DFT results

Formula	Symmetry	System	Method	Result
monoclinic Zn2Si2P3Bi	No. 5	-	PET-OMat-S (machine-learned potential)	minimum optical phonon frequency ω_min at the Γ point (imaginary modes negative) 73.32 1/cm
rhombohedral AgYPo2	No. 166	-	GGA-PBEsol	minimum optical phonon frequency ω_min at the Γ point (imaginary modes negative) 50.58 1/cm
ScTaCo4Ga2	P-6m2	-	MACE-MPA-0 (machine-learned potential)	minimum optical phonon frequency ω_min at the Γ point (imaginary modes negative) 92.35 1/cm
rhombohedral PtAu2AgIn2	No. 160	-	PET-OMat-S (machine-learned potential)	minimum optical phonon frequency ω_min at the Γ point (imaginary modes negative) 51.90 1/cm
orthorhombic HfV2N2	No. 71	-	GGA-PBEsol	minimum optical phonon frequency ω_min at the Γ point (imaginary modes negative) 141.6 1/cm
Au2CuSnTe4	I-42m	-	HSE	minimum optical phonon frequency ω_min at the Γ point (imaginary modes negative) 40.61 1/cm
VSn3S5Se3	Cm	-	SevenNet-0 (machine-learned potential)	minimum optical phonon frequency ω_min at the Γ point (imaginary modes negative) 38.91 1/cm
hexagonal Sc2PSb	No. 194	-	GGA-PBEsol	minimum optical phonon frequency ω_min at the Γ point (imaginary modes negative) 78.47 1/cm
Pb2CdS3	I4/mmm	-	GGA-PBEsol	minimum optical phonon frequency ω_min at the Γ point (imaginary modes negative) -42.62 1/cm
hexagonal Nb4VC3	No. 194	-	MACE-MPA-0 (machine-learned potential)	minimum optical phonon frequency ω_min at the Γ point (imaginary modes negative) 28.28 1/cm
CoNi2Sb8	P-1	-	GGA-PBEsol	minimum optical phonon frequency ω_min at the Γ point (imaginary modes negative) 49.51 1/cm
hexagonal Hf2VB6	No. 191	-	GGA-PBEsol	minimum optical phonon frequency ω_min at the Γ point (imaginary modes negative) 196.4 1/cm
cubic Rh2AgGe	No. 225	-	PBEsol+SOC	minimum optical phonon frequency ω_min at the Γ point (imaginary modes negative) 154.5 1/cm
orthorhombic W3TaSi8	No. 65	-	MACE-MPA-0 (machine-learned potential)	minimum optical phonon frequency ω_min at the Γ point (imaginary modes negative) 112.3 1/cm
trigonal Si3C2Sn	No. 156	-	GGA-PBEsol	minimum optical phonon frequency ω_min at the Γ point (imaginary modes negative) 62.50 1/cm
monoclinic YScN2	No. 5	-	MACE-MPA-0+D3(BJ) (machine-learned potential)	minimum optical phonon frequency ω_min at the Γ point (imaginary modes negative) 162.3 1/cm
Y5C	R-3m	-	MACE-MPA-0 (machine-learned potential)	minimum optical phonon frequency ω_min at the Γ point (imaginary modes negative) 36.15 1/cm
monoclinic CaCdAs	No. 12	-	GGA-PBEsol	minimum optical phonon frequency ω_min at the Γ point (imaginary modes negative) 67.42 1/cm; ⟨ε_∞⟩ 12.51; static refractive index n(0) averaged over directions 3.536
hexagonal Ga2TeSe	No. 186	(0001) in-plane biaxial strain of +1.6%, no out-of-plane cell relaxation	PET-OMat-S+D3(BJ) (machine-learned potential)	minimum optical phonon frequency ω_min at the Γ point (imaginary modes negative) 16.25 1/cm
tetragonal Sc5IrIn4	No. 123	-	MACE-MPA-0 (machine-learned potential)	minimum optical phonon frequency ω_min at the Γ point (imaginary modes negative) 42.11 1/cm
triclinic C10H8Br2Cl2N2Pt	No. 2	at p = 1 GPa	rVV10	minimum optical phonon frequency ω_min at the Γ point (imaginary modes negative) 44.57 1/cm
orthorhombic Rh5Al3	No. 65	-	PET-MAD-S 1.6 (machine-learned potential)	minimum optical phonon frequency ω_min at the Γ point (imaginary modes negative) 28.03 1/cm
orthorhombic InAlPAs	No. 25	uniaxial [001] strain of -1.5%	GGA-PBEsol	minimum optical phonon frequency ω_min at the Γ point (imaginary modes negative) 75.92 1/cm
cubic GeSiO4	No. 216	-	r²SCAN	minimum optical phonon frequency ω_min at the Γ point (imaginary modes negative) -125.2 1/cm
tetragonal Mn5Fe2Ni3	No. 123	-	PET-OMat-S (machine-learned potential)	minimum optical phonon frequency ω_min at the Γ point (imaginary modes negative) 77.64 1/cm
tetragonal Fe3PdNi12	No. 123	-	PET-OMat-S (machine-learned potential)	minimum optical phonon frequency ω_min at the Γ point (imaginary modes negative) 83.36 1/cm
monoclinic CsRbAu6Se4	No. 8	-	SevenNet-l3i5 (machine-learned potential)	minimum optical phonon frequency ω_min at the Γ point (imaginary modes negative) 25.35 1/cm
C6H2F4	P21/c	at 4 GPa	r2SCAN+D3(BJ)	minimum optical phonon frequency ω_min at the Γ point (imaginary modes negative) 58.19 1/cm
rhombohedral Ni2AuIn4	No. 166	-	SevenNet-l3i5 (machine-learned potential)	minimum optical phonon frequency ω_min at the Γ point (imaginary modes negative) 53.32 1/cm
trigonal Ta2CuCS2	No. 156	-	GGA-PBEsol	minimum optical phonon frequency ω_min at the Γ point (imaginary modes negative) 91.70 1/cm
tetragonal NbW4V5	No. 123	-	GGA-PBEsol	minimum optical phonon frequency ω_min at the Γ point (imaginary modes negative) 37.32 1/cm
C10H12N2O8S2	P-1	at 1.5 GPa	r2SCAN+D3(BJ)	minimum optical phonon frequency ω_min at the Γ point (imaginary modes negative) 65.49 1/cm